DFT results

the aqueous cleavage of the Si-N bond of Si(NHSiH3)2(OH)-NHSiH3 (a cluster model of silicon nitride) by HF2⁻, 3 further explicit waters, etchant at 1 mol/L, associative path
functional: ωB97M-V/C-PCM//B3LYP-D4
remark: this method missed its lab check
second-intermediate free energy referenced to the free reactants (adduct, 25 °C): 9.8 kJ/mol
Gibbs free energy of the third intermediate (adduct) relative to the separated reactants at 25 °C: 7.1 kJ/mol